Calculated properties

compound; symmetry; system; theory; remark; result
MgZnSe2; Pmc21, #26; -; DFT-LDA; -; "S-wave velocity of the polycrystalline material 2.108 km s⁻¹; Debye characteristic temperature from elastic data 244.7 K"
RuCo3Ge2Si2; Cm, #8; -; MACE-MPA-0 (machine-learned potential); without LO-TO splitting; ω_max(Γ) 393 1/cm
Cd2ZnCl6; C2/m; -0.8% biaxial strain in the (010) plane; optB86b-vdW; -; electron band mass 0.36 m_e
Be2Zn2STe3; Cm, #8; under biaxial strain of +1% in the (001) plane; GGA-PBEsol; -; "first-shell Be bond distance (max.) 2.137 Å; (001) out-of-plane strain -0.787 %"
Mg2GeSiO6; R3, #146; R3-ordered, unlike-pair fraction 12%; MACE-MPA-0 (machine-learned potential); -; "C11 71.77 GPa; C12 351.1 GPa; C13 56.20 GPa; C33 248.7 GPa; C44 -119.6 GPa; ω_max(Γ) of the simulation cell 863.0 1/cm"
Hf2NbTi3C6; C2/m; -; r²SCAN; -; E_f -1.03 eV per atom
In3GaTeSe3; P3m1, #156; -; HSE; -; calculated E_g 0.79 eV
rock-salt YN; Fm-3m; -; GGA-PBE; without LO-TO splitting; ω_max(Γ) 176 1/cm
TaSbCl; P3m1; -; vdW-DF-cx; -; average volume per atom 21.9 Å^3/atom
t-tellurium; -; ε_biax = +2% in the (0001) plane, all other strains zero; PET-OMat-S (machine-learned potential); -; "E_strain 3.284 meV per atom; average in-plane stress (tensile positive) 0.649 GPa"
SiGe; Fmmm; -; PET-MAD-S 1.6 (machine-learned potential); -; average volume per atom 22.6 Å^3/atom
Hf2Ti2S4TeSe3; -; ultrathin sheet, uniaxial ε = +0.75% along the shortest lattice translation; DFT-LDA; doubtful; EA 5.59 eV